First-principles data

At the r2SCAN level, Ga2CN [P-4m2] shows an RMS Fermi velocity v_F,rms of 6.79 10⁵ m/s, an ω_p,a of 5.71 eV, a plasma frequency for light polarized along b of 5.71 eV and a plasma frequency for light polarized along c of 1.92 eV.
According to r2SCAN, AgAl4 [R-3m] has an RMS Fermi velocity v_F,rms of 11.75 10⁵ m/s, an ω_p,a of 8.20 eV, a plasma frequency for light polarized along b of 8.20 eV and a plasma frequency for light polarized along c of 8.48 eV.
According to r2SCAN, intermetallic CuAl₄ [I4/mmm, No. 139] has an RMS Fermi velocity v_F,rms of 12.20 10⁵ m/s, an ω_p,a of 9.72 eV, a plasma frequency for light polarized along b of 9.72 eV and a plasma frequency for light polarized along c of 8.23 eV.
According to r2SCAN, MgCu4P2 [R-3m] has an RMS Fermi velocity v_F,rms of 5.96 10⁵ m/s, an ω_p,a of 3.18 eV, a plasma frequency for light polarized along b of 3.18 eV and a plasma frequency for light polarized along c of 2.99 eV.
According to r2SCAN, intermetallic PtZn₄ [Cmcm, No. 63] has an RMS Fermi velocity v_F,rms of 9.78 10⁵ m/s, an ω_p,a of 6.39 eV, a plasma frequency for light polarized along b of 4.81 eV and a plasma frequency for light polarized along c of 7.42 eV.
According to r2SCAN, intermetallic Cu₄Au₅Al [P4/m, No. 83] has an RMS Fermi velocity v_F,rms of 10.77 10⁵ m/s, an ω_p,a of 7.77 eV, a plasma frequency for light polarized along b of 7.77 eV and a plasma frequency for light polarized along c of 7.65 eV.
According to r2SCAN, intermetallic Mg₃Cd₃In [R3, No. 146] has an RMS Fermi velocity v_F,rms of 10.92 10⁵ m/s.